| compound | system | method | remark | result |
|---|---|---|---|---|
| corundum (alumina) | Ta-for-Al substitution, in the q = +2 charge state | PBEsol (partly with r2SCAN force constants) + T-matrix | not checked against measurements; the defect's scattering is probably a little low; a weak resonance can come from the cell's size | phonon frequency at the scattering resonance 3.3 THz |
| H atom transfer from adsorbed CH3CH2CH2CH2 to the Al-terminated Al3Ti(110) surface, leaving CH3CH2CH2CH* | - | RPBE//rev-vdW-DF2 | - | forward barrier E_a,fwd, referenced to the adsorbed reactant 1.31 eV |